[GGA-PBE] rocksalt boron phosphide: mean density of states in a window of roughly ±0.2 eV centred on EF = 0.374 states/eV per atom, average Fermi velocity = 11.00 10⁵ m/s